DFT results

* AsGa3SeTe2 (Cm, no. 8): HSE06 with spin-orbit coupling HSE06 k-linear spin-splitting coefficient at the CBM 0.849 eV Å, overall single-axis fraction of the CBM spin texture (HSE06) 54 %, Eg^dir − Eg (HSE06+SOC) 0.00 eV, overall single-axis fraction of the VBM spin texture (HSE06) 91 %, HSE06 VBM valley splitting 0.000 meV, Rashba contribution to the spin texture at the conduction band edge (HSE06) 100 %
* CuPt-ordered GaAlAs2 (R3m): HSE06 with spin-orbit coupling HSE06 k-linear spin-splitting coefficient at the CBM 0.14 eV Å, overall single-axis fraction of the CBM spin texture (HSE06) 50 %, Eg^dir − Eg (HSE06+SOC) 0.00 eV, HSE06 VBM valley splitting 0.000 meV, Rashba contribution to the spin texture at the conduction band edge (HSE06) 100 %, Rashba contribution to the spin texture at the valence band edge (HSE06) 0.00 %